Relaxed structures from a DFT study of interstitial B at the Si core of the basal 30° Shockley partial in SiC (P63mc)

They can include metastable forms and reference structures, such as a clean host or a free molecule. Learned potentials proposed many of the starting structures, and made any amorphous part.

The defect in the perfect supercell (BC448Si448, charge +1), relaxed in r2SCAN:
897
Lattice="18.6574 -20.1532 -1.5388 18.6574 20.1532 1.5388 0 0 12.3107" pbc="T T T"
Si 17.726 -17.548 -0.069
C 17.751 -15.686 -0.032
Si 15.973 -15.088 -0.017
Si 21.323 -15.111 -0.003
C 15.984 -13.21 -0.008
C 21.322 -13.226 -0.002
Si 14.208 -12.585 -0.005
Si 19.546 -12.589 -0.006
Si 24.878 -12.596 0
C 14.214 -10.694 -0.002
C 19.547 -10.698 -0.003
C 24.877 -10.702 -0.001
Si 10.662 -10.076 0
Si 15.992 -10.072 -0.003
Si 21.324 -10.075 -0.002
Si 26.654 -10.078 0
C 10.665 -8.188 0.002
C 15.994 -8.186 -0.001
C 21.325 -8.188 -0.001
C 26.654 -8.189 0
Si 7.112 -7.56 0.004
Si 12.442 -7.556 0.001
Si 17.771 -7.555 -0.001
Si 23.101 -7.557 -0.001
Si 28.43 -7.559 0
C 7.112 -5.664 0.006
C 12.443 -5.662 0.002
C 17.772 -5.662 0
C 23.101 -5.663 -0.001
C 28.43 -5.664 -0.001
Si 5.336 -5.042 0.008
Si 10.668 -5.04 0.004
Si 15.996 -5.038 0.001
Si 21.324 -5.038 -0.001
Si 26.652 -5.04 -0.001
Si 31.98 -5.042 -0.001
C 5.335 -3.152 0.012
C 10.668 -3.151 0.006
C 21.324 -3.151 -0.001
C 26.652 -3.151 -0.003
C 31.979 -3.152 -0.006
C 15.997 -3.15 0.002
Si 3.561 -2.52 0.012
Si 8.894 -2.521 0.008
Si 14.221 -2.519 0.003
Si 19.548 -2.519 0
Si 24.875 -2.52 -0.002
Si 30.198 -2.52 -0.006
C 3.558 -0.624 0.02
C 8.893 -0.626 0.011
C 14.221 -0.624 0.004
C 19.547 -0.625 0.001
C 24.874 -0.625 -0.002
C 30.185 -0.625 -0.014
C 35.519 -0.617 -0.025
Si 5.34 -0.001 0.012
Si 10.671 -0.001 0.007
Si 15.997 -0.001 0.003
Si 21.323 -0.001 0
C 0.876 -0.61 1.438
C 18.608 -18.152 1.456
Si 20.428 -17.629 1.523
C 15.102 -15.731 1.527
C 20.432 -15.74 1.538
Si 18.652 -15.107 1.527
C 13.325 -13.223 1.534
C 18.656 -13.223 1.533
C 23.988 -13.229 1.539
Si 16.878 -12.588 1.533
Si 22.213 -12.594 1.537
C 11.551 -10.7 1.538
C 16.881 -10.697 1.535
C 22.212 -10.702 1.537
Si 13.327 -10.073 1.538
Si 18.659 -10.073 1.536
Si 23.989 -10.077 1.538
C 8 -8.19 1.542
C 13.329 -8.187 1.539
C 18.659 -8.187 1.537
C 23.989 -8.189 1.538
C 29.319 -8.189 1.539
Si 9.777 -7.558 1.541
Si 15.106 -7.555 1.538
Si 20.436 -7.556 1.537
Si 25.765 -7.558 1.538
C 9.779 -5.663 1.542
C 15.107 -5.662 1.539
C 20.437 -5.663 1.538
C 25.765 -5.664 1.538
C 31.095 -5.663 1.539
Si 8.004 -5.042 1.544
Si 13.332 -5.038 1.541
Si 18.66 -5.038 1.538
Si 23.988 -5.039 1.538
Si 29.316 -5.04 1.538
C 8.003 -3.152 1.547
C 13.332 -3.15 1.542
C 18.66 -3.15 1.539
C 23.988 -3.151 1.537
C 29.316 -3.15 1.536
Si 6.229 -2.525 1.549
Si 11.558 -2.52 1.544
Si 16.884 -2.519 1.54
Si 22.212 -2.519 1.538
Si 27.538 -2.52 1.536
Si 32.86 -2.521 1.531
C 11.557 -0.625 1.545
C 16.884 -0.624 1.541
C 22.211 -0.625 1.538
C 27.536 -0.625 1.535
C 32.819 -0.624 1.507
Si 2.661 0.009 1.544
Si 8.007 -0.002 1.548
Si 13.334 -0.001 1.543
Si 18.66 -0.001 1.54
Si 23.986 -0.001 1.537
Si 29.308 0 1.532
Si 34.559 0.014 1.472
C 2.661 1.889 1.538
C 7.999 1.886 1.544
C 13.331 1.888 1.542
C 18.659 1.888 1.54
C 23.987 1.887 1.537
C 29.313 1.888 1.532
C 34.626 1.906 1.507
Si 4.446 2.521 1.541
Si 9.779 2.519 1.543
Si 15.108 2.519 1.541
Si 20.435 2.518 1.539
Si 25.762 2.519 1.535
Si 31.085 2.523 1.527
C 4.441 4.412 1.54
C 9.775 4.413 1.542
C 15.106 4.414 1.541
C 20.435 4.413 1.54
C 25.764 4.413 1.536
C 31.093 4.417 1.53
Si 7.999 5.038 1.541
Si 13.329 5.037 1.542
Si 18.659 5.036 1.541
Si 23.987 5.036 1.538
Si 29.314 5.04 1.533
C 7.997 6.925 1.54
C 13.328 6.926 1.541
C 18.658 6.925 1.542
C 23.989 6.925 1.54
C 29.318 6.928 1.536
Si 11.552 7.557 1.541
Si 16.882 7.556 1.542
Si 22.212 7.555 1.541
Si 27.541 7.557 1.538
C 11.551 9.452 1.54
C 16.882 9.452 1.542
C 22.213 9.451 1.543
C 27.544 9.452 1.54
Si 13.327 10.074 1.541
Si 18.659 10.073 1.544
Si 23.991 10.073 1.542
C 13.327 11.964 1.541
C 18.659 11.965 1.548
C 23.991 11.964 1.545
Si 15.103 12.593 1.542
Si 20.436 12.592 1.546
C 15.103 14.489 1.543
C 20.435 14.491 1.549
Si 18.657 15.111 1.549
Si 16.873 17.634 1.535
C 6.225 -0.628 1.551
C 18.652 17.003 1.554
Si 37.065 0.188 2.682
C 35.422 -0.611 2.999
Si 17.753 -17.625 3.058
C 17.767 -15.737 3.071
Si 15.987 -15.109 3.069
Si 21.323 -15.113 3.077
C 15.992 -13.224 3.071
C 21.323 -13.228 3.076
Si 14.213 -12.592 3.073
Si 19.547 -12.592 3.072
Si 24.879 -12.596 3.077
C 14.216 -10.699 3.075
C 19.547 -10.7 3.074
C 24.877 -10.702 3.077
Si 10.663 -10.077 3.078
Si 15.993 -10.074 3.075
Si 21.324 -10.076 3.076
Si 26.655 -10.078 3.078
C 10.665 -8.189 3.079
C 15.994 -8.187 3.077
C 21.324 -8.189 3.076
C 26.654 -8.189 3.077
Si 7.114 -7.562 3.081
Si 12.442 -7.556 3.079
Si 17.771 -7.555 3.076
Si 23.101 -7.557 3.077
Si 28.43 -7.558 3.078
C 7.116 -5.666 3.083
C 12.443 -5.662 3.08
C 17.772 -5.662 3.077
C 23.101 -5.663 3.076
C 28.43 -5.663 3.077
Si 5.342 -5.049 3.087
Si 10.668 -5.04 3.081
Si 15.996 -5.038 3.078
Si 21.324 -5.039 3.077
Si 26.652 -5.04 3.076
Si 31.981 -5.04 3.078
C 5.342 -3.156 3.09
C 10.668 -3.151 3.083
C 21.324 -3.151 3.077
C 26.652 -3.151 3.075
C 15.996 -3.15 3.079
C 31.982 -3.148 3.075
Si 3.567 -2.542 3.09
Si 8.895 -2.522 3.085
Si 14.221 -2.519 3.081
Si 19.548 -2.519 3.078
Si 24.875 -2.52 3.076
Si 30.201 -2.519 3.074
C 3.548 -0.639 3.101
C 8.894 -0.626 3.084
C 14.22 -0.624 3.081
C 19.548 -0.625 3.078
C 24.874 -0.625 3.076
C 30.199 -0.624 3.073
Si 5.349 -0.005 3.087
Si 10.672 -0.001 3.083
Si 15.997 -0.001 3.08
Si 21.323 -0.001 3.077
Si 26.649 -0.001 3.074
Si 31.968 0.003 3.068
C 5.331 1.883 3.083
C 10.666 1.888 3.082
C 15.995 1.888 3.08
C 21.323 1.888 3.078
C 26.651 1.888 3.074
C 31.978 1.89 3.066
Si 7.115 2.519 3.083
Si 12.444 2.519 3.081
Si 17.771 2.519 3.079
Si 23.099 2.518 3.076
Si 28.425 2.52 3.072
Si 33.747 2.53 3.059
C 7.108 4.412 3.081
C 12.441 4.414 3.08
C 17.77 4.413 3.079
C 23.1 4.413 3.077
C 28.429 4.414 3.072
Si 5.333 5.038 3.078
Si 10.665 5.038 3.08
Si 15.994 5.037 3.08
Si 21.323 5.036 3.078
Si 26.651 5.037 3.075
Si 31.978 5.043 3.07
C 10.663 6.926 3.079
C 15.993 6.926 3.08
C 21.324 6.925 3.079
C 26.654 6.926 3.077
Si 8.887 7.558 3.079
Si 14.217 7.557 3.08
Si 19.547 7.555 3.08
Si 24.877 7.555 3.078
Si 30.205 7.56 3.075
C 24.879 9.45 3.079
C 8.886 9.452 3.078
C 14.217 9.453 3.08
C 19.548 9.451 3.082
Si 10.662 10.075 3.079
Si 15.994 10.074 3.081
Si 21.325 10.072 3.082
Si 26.656 10.074 3.079
C 15.994 11.966 3.082
C 21.325 11.963 3.084
Si 12.438 12.594 3.079
Si 17.771 12.594 3.087
Si 23.103 12.592 3.084
C 17.772 14.498 3.092
C 23.102 14.491 3.087
Si 15.989 15.113 3.08
Si 21.325 15.111 3.087
C 15.99 17.004 3.076
C 21.32 17.01 3.09
Si 19.542 17.642 3.083
B 0.593 -0.424 4.15
C 18.664 -18.283 4.601
Si 20.442 -17.637 4.626
C 15.101 -15.738 4.606
C 20.434 -15.746 4.614
Si 18.658 -15.111 4.609
C 13.327 -13.225 4.611
C 18.659 -13.226 4.611
C 23.989 -13.229 4.616
Si 16.881 -12.592 4.611
Si 22.213 -12.595 4.614
C 11.551 -10.701 4.616
C 16.882 -10.7 4.613
C 22.212 -10.702 4.614
Si 13.328 -10.075 4.615
Si 18.659 -10.074 4.613
Si 23.99 -10.077 4.615
C 8.001 -8.191 4.62
C 13.329 -8.188 4.617
C 18.659 -8.188 4.615
C 23.989 -8.189 4.615
C 29.319 -8.189 4.617
Si 9.778 -7.559 4.619
Si 15.106 -7.556 4.616
Si 20.436 -7.556 4.615
Si 25.765 -7.558 4.616
C 9.78 -5.665 4.62
C 15.108 -5.662 4.617
C 20.436 -5.663 4.615
C 25.765 -5.664 4.615
C 31.096 -5.663 4.616
Si 8.006 -5.044 4.623
Si 13.332 -5.038 4.618
Si 18.66 -5.038 4.616
Si 23.988 -5.039 4.615
Si 29.317 -5.04 4.615
C 8.007 -3.154 4.625
C 13.333 -3.15 4.62
C 18.66 -3.15 4.617
C 23.988 -3.151 4.615
C 29.317 -3.151 4.613
Si 6.236 -2.526 4.63
Si 11.558 -2.52 4.621
Si 16.884 -2.519 4.618
Si 22.211 -2.519 4.615
Si 27.538 -2.52 4.614
Si 32.867 -2.519 4.614
C 6.236 -0.628 4.629
C 11.557 -0.625 4.622
C 16.884 -0.624 4.619
C 22.211 -0.625 4.616
C 27.538 -0.625 4.613
C 32.869 -0.622 4.609
Si 8.015 -0.002 4.623
Si 13.334 -0.001 4.62
Si 18.66 -0.001 4.617
Si 23.986 -0.001 4.615
Si 29.311 0 4.612
Si 34.636 0.01 4.598
C 2.658 1.866 4.622
C 8.003 1.887 4.622
C 13.331 1.888 4.62
C 18.659 1.888 4.617
C 23.987 1.888 4.615
C 29.315 1.888 4.61
C 34.644 1.891 4.601
Si 4.455 2.521 4.621
Si 9.781 2.52 4.62
Si 15.108 2.519 4.619
Si 20.435 2.518 4.617
Si 25.762 2.519 4.613
Si 31.088 2.522 4.607
C 4.441 4.41 4.618
C 9.776 4.414 4.619
C 15.106 4.414 4.619
C 20.435 4.413 4.617
C 25.764 4.413 4.614
C 31.094 4.416 4.608
Si 8.001 5.039 4.619
Si 13.33 5.037 4.619
Si 18.659 5.036 4.618
Si 23.987 5.036 4.615
Si 29.315 5.039 4.611
C 7.998 6.926 4.617
C 13.328 6.926 4.619
C 18.658 6.926 4.619
C 23.989 6.925 4.617
C 29.318 6.927 4.614
Si 11.552 7.557 4.618
Si 16.882 7.555 4.619
Si 22.212 7.554 4.618
Si 27.541 7.557 4.615
C 22.213 9.449 4.62
C 11.551 9.452 4.617
C 16.882 9.451 4.62
C 27.544 9.451 4.618
Si 13.328 10.075 4.618
Si 18.659 10.071 4.621
Si 23.992 10.07 4.618
C 13.328 11.965 4.618
C 18.66 11.962 4.623
C 23.994 11.958 4.619
Si 15.103 12.594 4.62
Si 20.437 12.587 4.623
C 15.104 14.492 4.62
C 20.439 14.487 4.628
Si 18.662 15.111 4.632
Si 16.871 17.642 4.61
Si 2.848 0.001 4.705
C 18.674 17.04 4.657
C 1.25 -0.92 5.208
Si 17.761 -17.626 6.149
C 17.768 -15.739 6.144
Si 15.988 -15.11 6.145
C 15.992 -13.225 6.148
Si 19.548 -12.592 6.149
C 30.203 -0.625 6.149
C 35.555 -0.637 6.14
Si 31.975 0.001 6.147
C 31.98 1.889 6.145
Si 28.425 2.52 6.149
Si 33.752 2.524 6.144
C 28.429 4.414 6.15
Si 31.979 5.041 6.147
Si 21.326 -15.114 6.155
C 21.323 -13.228 6.152
Si 14.214 -12.592 6.15
Si 24.879 -12.596 6.155
C 14.217 -10.7 6.153
C 19.547 -10.7 6.151
C 24.878 -10.702 6.154
Si 10.663 -10.077 6.155
Si 15.993 -10.074 6.152
Si 21.325 -10.076 6.153
Si 26.655 -10.078 6.155
C 10.665 -8.189 6.157
C 15.994 -8.187 6.154
C 21.324 -8.189 6.154
C 26.654 -8.19 6.155
Si 7.115 -7.564 6.161
Si 12.442 -7.557 6.156
Si 17.771 -7.555 6.153
Si 23.101 -7.557 6.154
Si 28.43 -7.559 6.155
C 7.12 -5.67 6.164
C 12.444 -5.663 6.157
C 17.772 -5.662 6.155
C 23.101 -5.663 6.154
C 28.43 -5.664 6.154
Si 5.348 -5.052 6.167
Si 10.669 -5.04 6.16
Si 15.996 -5.038 6.156
Si 21.324 -5.039 6.154
Si 26.652 -5.04 6.154
Si 31.982 -5.041 6.155
C 5.357 -3.163 6.174
C 10.67 -3.152 6.161
C 21.324 -3.151 6.154
C 26.652 -3.151 6.152
C 31.983 -3.151 6.152
C 15.996 -3.15 6.157
Si 3.594 -2.536 6.184
Si 8.897 -2.522 6.164
Si 14.221 -2.519 6.158
Si 19.548 -2.519 6.155
Si 24.875 -2.52 6.153
Si 30.203 -2.52 6.152
C 3.669 -0.631 6.235
C 8.897 -0.626 6.164
C 14.22 -0.624 6.159
C 19.547 -0.625 6.156
C 24.874 -0.625 6.153
Si 5.409 0.004 6.197
Si 10.673 -0.001 6.161
Si 15.996 -0.001 6.158
Si 21.323 -0.001 6.155
Si 26.649 -0.001 6.151
C 5.346 1.89 6.164
C 10.667 1.888 6.16
C 15.995 1.888 6.157
C 21.323 1.888 6.155
C 26.651 1.888 6.151
Si 7.123 2.525 6.162
Si 12.444 2.519 6.159
Si 17.771 2.519 6.157
Si 23.098 2.518 6.154
C 7.112 4.416 6.158
C 12.441 4.414 6.158
C 17.77 4.413 6.157
C 23.1 4.413 6.154
Si 5.335 5.038 6.158
Si 10.665 5.038 6.158
Si 15.994 5.036 6.157
Si 21.323 5.036 6.156
Si 26.651 5.037 6.152
C 10.663 6.927 6.157
C 15.993 6.926 6.158
C 21.324 6.925 6.157
C 26.654 6.926 6.154
Si 8.887 7.558 6.156
Si 14.217 7.556 6.158
Si 19.547 7.554 6.158
Si 24.877 7.555 6.156
Si 30.206 7.559 6.152
C 19.547 9.45 6.16
C 24.879 9.45 6.158
C 8.886 9.452 6.155
C 14.216 9.451 6.157
Si 10.662 10.075 6.156
Si 15.992 10.072 6.159
Si 21.325 10.069 6.159
Si 26.656 10.073 6.157
C 15.993 11.963 6.159
C 21.328 11.96 6.162
Si 12.438 12.594 6.156
Si 17.769 12.586 6.161
Si 23.113 12.577 6.162
C 17.77 14.486 6.167
C 23.124 14.466 6.166
Si 15.991 15.111 6.157
Si 21.354 15.063 6.169
C 21.381 16.94 6.176
C 15.994 17.01 6.153
Si 37.297 0.006 6.332
Si 19.607 17.451 6.258
Si 18.648 -20.145 7.736
C 18.653 -18.259 7.687
Si 20.435 -17.63 7.697
C 15.099 -15.736 7.681
C 20.433 -15.739 7.692
Si 18.657 -15.108 7.684
C 13.326 -13.224 7.689
C 18.658 -13.223 7.686
C 23.989 -13.228 7.694
Si 16.88 -12.59 7.687
Si 22.214 -12.594 7.691
C 11.551 -10.7 7.694
C 16.882 -10.698 7.69
C 22.213 -10.701 7.691
Si 13.327 -10.075 7.692
Si 18.659 -10.073 7.69
Si 23.99 -10.077 7.693
C 8.001 -8.191 7.699
C 13.329 -8.187 7.694
C 18.659 -8.187 7.692
C 23.989 -8.189 7.693
C 29.319 -8.189 7.694
Si 9.778 -7.559 7.697
Si 15.106 -7.555 7.693
Si 20.436 -7.556 7.692
Si 25.766 -7.558 7.693
C 9.781 -5.665 7.699
C 15.108 -5.662 7.694
C 20.436 -5.662 7.693
C 25.765 -5.664 7.692
C 31.095 -5.664 7.694
Si 8.008 -5.044 7.702
Si 13.332 -5.039 7.696
Si 18.66 -5.038 7.693
Si 23.988 -5.039 7.693
Si 29.317 -5.041 7.693
C 8.012 -3.155 7.706
C 13.333 -3.15 7.698
C 18.66 -3.15 7.694
C 23.988 -3.151 7.692
C 29.317 -3.151 7.69
Si 6.244 -2.525 7.712
Si 11.559 -2.52 7.7
Si 16.884 -2.519 7.696
Si 22.211 -2.519 7.693
Si 27.538 -2.52 7.691
Si 32.868 -2.524 7.692
C 6.265 -0.629 7.729
C 11.558 -0.625 7.701
C 16.883 -0.624 7.696
C 22.21 -0.625 7.693
C 27.538 -0.625 7.689
C 32.87 -0.627 7.683
Si 2.696 -0.004 7.737
Si 8.028 0 7.713
Si 13.334 0 7.698
Si 18.66 -0.001 7.695
Si 23.985 -0.001 7.692
Si 29.311 0 7.687
Si 34.638 -0.002 7.689
C 2.672 1.883 7.702
C 8.006 1.889 7.701
C 13.331 1.888 7.698
C 18.659 1.888 7.695
C 23.986 1.887 7.692
C 29.314 1.888 7.686
C 34.647 1.886 7.679
Si 4.454 2.52 7.702
Si 9.783 2.521 7.7
Si 15.108 2.519 7.697
Si 20.435 2.518 7.694
Si 25.761 2.519 7.69
Si 31.087 2.522 7.683
C 4.444 4.412 7.696
C 9.777 4.415 7.697
C 15.106 4.414 7.697
C 20.435 4.413 7.695
C 25.764 4.413 7.691
C 31.093 4.415 7.685
Si 8.002 5.04 7.698
Si 13.33 5.037 7.697
Si 18.659 5.036 7.696
Si 23.987 5.036 7.693
Si 29.315 5.039 7.688
C 7.998 6.927 7.696
C 13.328 6.926 7.696
C 18.658 6.925 7.697
C 23.989 6.925 7.695
C 29.318 6.927 7.691
Si 11.552 7.557 7.696
Si 16.881 7.554 7.697
Si 22.212 7.554 7.696
Si 27.541 7.557 7.693
C 16.881 9.45 7.697
C 22.213 9.449 7.699
C 11.551 9.452 7.695
C 27.544 9.451 7.696
Si 13.327 10.074 7.696
Si 18.658 10.069 7.699
Si 23.992 10.069 7.699
C 13.327 11.964 7.696
C 18.658 11.96 7.702
C 23.995 11.956 7.703
Si 15.104 12.592 7.697
Si 20.439 12.579 7.705
C 15.105 14.491 7.697
C 20.44 14.473 7.708
Si 18.65 15.064 7.726
C 18.643 16.941 7.75
Si 16.879 17.611 7.699
C 0.902 -0.63 7.801
Si 17.754 -17.613 9.21
C 17.762 -15.725 9.219
Si 15.984 -15.103 9.219
Si 21.324 -15.111 9.231
C 15.99 -13.219 9.225
C 21.323 -13.225 9.23
Si 14.212 -12.589 9.228
Si 19.548 -12.586 9.224
Si 24.879 -12.595 9.233
C 14.216 -10.697 9.231
C 19.548 -10.696 9.228
C 24.877 -10.702 9.232
Si 10.662 -10.077 9.233
Si 15.992 -10.072 9.229
Si 21.325 -10.074 9.23
Si 26.655 -10.078 9.233
C 10.665 -8.189 9.235
C 15.994 -8.186 9.231
C 21.325 -8.188 9.231
C 26.654 -8.19 9.233
Si 7.113 -7.561 9.238
Si 12.442 -7.556 9.234
Si 17.771 -7.555 9.231
Si 23.101 -7.557 9.232
Si 28.43 -7.559 9.233
C 7.114 -5.665 9.24
C 12.444 -5.663 9.235
C 17.772 -5.662 9.232
C 23.101 -5.663 9.232
C 28.43 -5.664 9.231
Si 5.339 -5.044 9.243
Si 10.669 -5.04 9.238
Si 15.996 -5.038 9.233
Si 21.324 -5.038 9.232
Si 26.652 -5.04 9.231
Si 31.98 -5.042 9.233
C 5.34 -3.153 9.246
C 10.671 -3.152 9.24
C 21.324 -3.151 9.232
C 26.652 -3.152 9.229
C 31.98 -3.152 9.229
C 15.996 -3.15 9.235
Si 8.899 -2.521 9.244
Si 14.221 -2.519 9.236
Si 19.548 -2.519 9.233
Si 24.874 -2.52 9.23
Si 30.201 -2.52 9.228
C 8.904 -0.626 9.25
C 14.22 -0.624 9.237
C 19.547 -0.625 9.234
C 24.873 -0.625 9.23
C 30.2 -0.625 9.224
C 35.532 -0.625 9.226
Si 10.677 0 9.243
Si 15.997 -0.001 9.236
Si 21.323 -0.001 9.232
Si 26.647 -0.001 9.227
Si 31.972 0.001 9.22
C 5.338 1.886 9.241
C 10.668 1.888 9.239
C 15.995 1.888 9.235
C 21.323 1.888 9.233
C 26.649 1.888 9.228
C 31.977 1.89 9.22
Si 7.117 2.52 9.239
Si 12.445 2.52 9.237
Si 17.771 2.519 9.235
Si 23.099 2.518 9.231
Si 28.423 2.521 9.225
Si 33.75 2.525 9.217
C 7.11 4.414 9.236
C 12.441 4.414 9.236
C 17.771 4.413 9.235
C 23.1 4.413 9.232
C 28.427 4.414 9.226
Si 5.335 5.039 9.235
Si 10.665 5.038 9.236
Si 15.994 5.036 9.235
Si 21.323 5.036 9.234
Si 26.651 5.037 9.229
Si 31.978 5.043 9.223
C 10.663 6.926 9.235
C 15.993 6.925 9.236
C 21.324 6.925 9.235
C 26.653 6.926 9.232
Si 8.887 7.558 9.235
Si 14.216 7.555 9.236
Si 19.547 7.554 9.236
Si 24.877 7.555 9.234
Si 30.205 7.559 9.23
C 14.215 9.45 9.235
C 19.547 9.449 9.238
C 24.879 9.449 9.237
C 8.885 9.452 9.233
Si 10.662 10.075 9.234
Si 15.991 10.07 9.236
Si 21.325 10.069 9.239
Si 26.656 10.073 9.236
C 15.989 11.958 9.237
C 21.327 11.958 9.242
Si 12.438 12.593 9.234
Si 17.766 12.577 9.247
Si 23.105 12.588 9.24
C 23.106 14.486 9.242
Si 15.989 15.104 9.241
Si 21.329 15.104 9.245
C 15.991 16.998 9.237
C 21.331 17.001 9.248
Si 3.567 -2.524 9.252
C 3.576 -0.628 9.264
Si 5.354 -0.002 9.253
C 17.762 14.467 9.257
Si 19.55 17.616 9.272
C 18.642 -18.247 10.745
Si 20.428 -17.624 10.765
C 15.093 -15.727 10.756
C 20.428 -15.733 10.769
Si 18.655 -15.088 10.751
C 13.323 -13.221 10.766
C 18.658 -13.21 10.761
C 23.988 -13.228 10.772
Si 16.878 -12.584 10.764
Si 22.213 -12.593 10.769
C 11.55 -10.699 10.771
C 16.881 -10.694 10.768
C 22.212 -10.701 10.77
Si 13.326 -10.073 10.77
Si 18.659 -10.072 10.768
Si 23.989 -10.077 10.771
C 8 -8.189 10.776
C 13.329 -8.186 10.772
C 18.66 -8.186 10.77
C 23.989 -8.189 10.771
C 29.319 -8.19 10.772
Si 9.777 -7.558 10.774
Si 15.106 -7.555 10.771
Si 20.436 -7.556 10.77
Si 25.766 -7.558 10.771
C 9.778 -5.663 10.776
C 15.108 -5.662 10.773
C 20.437 -5.662 10.771
C 25.765 -5.664 10.77
C 31.094 -5.664 10.772
Si 8.003 -5.041 10.778
Si 13.332 -5.038 10.774
Si 18.66 -5.038 10.771
Si 23.988 -5.039 10.77
Si 29.316 -5.041 10.77
C 8.004 -3.152 10.781
C 13.333 -3.15 10.776
C 18.66 -3.15 10.772
C 23.988 -3.151 10.77
C 29.315 -3.152 10.767
Si 6.23 -2.522 10.785
Si 11.559 -2.519 10.778
Si 16.884 -2.519 10.773
Si 22.211 -2.519 10.771
Si 27.537 -2.52 10.768
Si 32.864 -2.521 10.767
C 0.895 -0.628 10.767
C 6.231 -0.627 10.79
C 11.56 -0.625 10.78
C 16.884 -0.624 10.774
C 22.211 -0.625 10.771
C 27.533 -0.625 10.765
C 32.857 -0.623 10.759
Si 2.674 0.001 10.788
Si 8.01 -0.001 10.784
Si 13.335 0 10.777
Si 18.66 -0.001 10.773
Si 23.986 -0.001 10.77
Si 29.304 0 10.76
Si 34.626 0.006 10.751
C 2.665 1.888 10.775
C 8.002 1.887 10.778
C 13.331 1.888 10.776
C 18.659 1.888 10.773
C 23.987 1.887 10.77
C 29.31 1.889 10.762
C 34.638 1.896 10.754
Si 4.447 2.52 10.776
Si 9.78 2.52 10.777
Si 15.108 2.519 10.775
Si 20.435 2.518 10.772
Si 25.762 2.519 10.768
Si 31.082 2.524 10.757
C 4.442 4.413 10.773
C 9.776 4.414 10.775
C 15.106 4.414 10.774
C 20.435 4.413 10.773
C 25.764 4.413 10.769
C 31.09 4.417 10.761
Si 8 5.038 10.775
Si 13.33 5.037 10.775
Si 18.659 5.036 10.774
Si 23.987 5.036 10.771
Si 29.313 5.04 10.765
C 7.997 6.926 10.773
C 13.328 6.926 10.775
C 18.659 6.925 10.775
C 23.989 6.925 10.773
C 29.317 6.928 10.768
Si 11.551 7.557 10.774
Si 16.882 7.555 10.775
Si 22.212 7.554 10.775
Si 27.541 7.557 10.771
C 16.881 9.45 10.775
C 22.213 9.449 10.777
C 11.55 9.451 10.773
C 27.544 9.452 10.774
Si 13.327 10.073 10.774
Si 18.659 10.069 10.778
Si 23.991 10.072 10.776
C 13.326 11.963 10.774
C 18.66 11.958 10.782
C 23.992 11.962 10.778
Si 15.102 12.59 10.776
Si 20.437 12.588 10.78
C 15.101 14.487 10.777
C 20.436 14.487 10.783
Si 18.656 15.1 10.789
C 18.654 16.991 10.795
Si 16.878 17.629 10.777
Si 37.297 0.014 12.239
Si 26.648 -0.001 12.306
Si 31.948 0.003 12.285
C 5.333 1.887 12.317
C 10.666 1.888 12.316
C 15.995 1.888 12.313
C 21.323 1.888 12.311
C 26.65 1.888 12.306
C 31.968 1.892 12.294
Si 7.113 2.519 12.316
Si 12.444 2.519 12.314
Si 17.772 2.519 12.312
Si 23.099 2.518 12.309
Si 28.424 2.52 12.303
Si 33.735 2.536 12.284
C 7.109 4.413 12.313
C 12.44 4.414 12.314
C 17.771 4.413 12.313
C 23.1 4.413 12.31
C 28.428 4.414 12.305
Si 5.333 5.039 12.312
Si 10.665 5.038 12.314
Si 15.994 5.037 12.313
Si 21.323 5.036 12.311
Si 26.651 5.038 12.308
Si 31.973 5.046 12.3
C 10.663 6.926 12.313
C 15.993 6.926 12.314
C 21.324 6.925 12.313
C 26.653 6.926 12.31
Si 8.886 7.557 12.312
Si 14.217 7.556 12.313
Si 19.547 7.554 12.314
Si 24.877 7.556 12.312
Si 30.204 7.561 12.307
C 19.548 9.45 12.317
C 8.885 9.451 12.311
C 14.216 9.451 12.313
C 24.878 9.451 12.314
Si 10.662 10.075 12.312
Si 15.993 10.072 12.314
Si 21.325 10.072 12.316
Si 26.655 10.075 12.313
C 15.992 11.962 12.315
C 21.325 11.963 12.318
Si 12.437 12.593 12.312
Si 17.768 12.589 12.319
Si 23.103 12.592 12.317
C 17.767 14.486 12.325
C 23.103 14.489 12.319
Si 15.989 15.109 12.315
Si 21.326 15.11 12.321
C 15.987 17.001 12.311
C 21.325 17.003 12.325
Si 19.547 17.628 12.325
